Simulation summary

[PET-OMAD-S (machine-learned potential)] AuAlGa (F-43m), superlattice with a 1 + 1 repeat: bulk modulus B_0 = 95 GPa
[PBEsol] delafossite copper indium oxide: lowest Γ-point phonon frequency excluding acoustic modes (imaginary reported as negative) = 123.5 cm^-1, direction-averaged lattice contribution to the thermal conductivity at 300 K = 26.51 W m⁻¹ K⁻¹, in-plane (⊥ c) lattice thermal conductivity at 300 K = 23.58 W m⁻¹ K⁻¹, c-axis lattice thermal conductivity at 300 K = 32.36 W m⁻¹ K⁻¹, orientation-averaged phonon thermal conductivity at 300 K for isotopically pure material = 27.03 W m⁻¹ K⁻¹
[PBEsol] PtGa (P213), on the lattice of PtAl: mean distance to the closest neighbouring atom = 2.577 angstrom, average distance from the Ga site to its 7 nearest neighbors = 2.607 angstrom
[SCAN] Zn2STe (P3m1), +3% (0001) biaxial strain: V/N = 25 A^3/atom
[PBE] zinc-blende BP (F-43m), at 6 GPa: calculated band gap E_g = 1.2 eV; vs experiment: BP (zinc blende, F-43m) at ambient pressure: band gap = 2.0 eV
[r2SCAN] D022 NbGa3: ρ_0λ along c = 41.37 10⁻¹⁶ Ω m²
[HSE06@PBE] Cd4TeS3 (Cm): calculated band gap E_g = 1.2 eV
[PBEsol] Hg4Se3S (P-43m): arithmetic mean of the Voigt and Reuss shear moduli = 14.27 GPa, Hill Young's modulus E_H = 39.32 GPa, maximum phonon frequency at Γ (simulation cell) = 235.8 cm^-1, ΔE_mix vs. F-43m HgS and F-43m HgSe = 3.558 meV atom⁻¹, ν_VRH = 0.378, polycrystalline longitudinal sound velocity = 3.028 km s⁻¹
[PBEsol] Heusler LuNi2Sn (remark: without LO-TO splitting): highest optical phonon frequency at Γ = 173 cm^-1
[PBEsol] HfSiC2 (P3m1), at 2 GPa: lattice parameter along the a axis = 3.345 angstrom, lattice constant c = 5.290 angstrom, crystallographic density D_x = 7.471 g/cm3, mean distance to the closest neighbouring atom = 1.938 angstrom, minimum first-shell distance around C = 1.846 angstrom, longest C–X distance (X = first-shell neighbor) = 2.216 angstrom
[PBEsol] AlB3As4 (P-43m): arithmetic mean of the Voigt and Reuss shear moduli = 82.75 GPa, Hill Young's modulus E_H = 199.6 GPa, maximum phonon frequency at Γ (simulation cell) = 633.4 cm^-1, ΔE_mix vs. F-43m AlAs and F-43m BAs = 212.5 meV atom⁻¹, ν_VRH = 0.206, Vickers hardness (empirical model) = 12.50 GPa
[PBEsol] Mg2Cd (Fm-3m), fixed Mg2Sn cell: mean distance to the closest neighbouring atom = 2.921 angstrom, average distance from the Cd site to its 8 nearest neighbors = 2.921 angstrom